{"compound": "half-Heusler CoNbSb", "method": "LDA", "atomic volume [Å3/atom]": 16.8}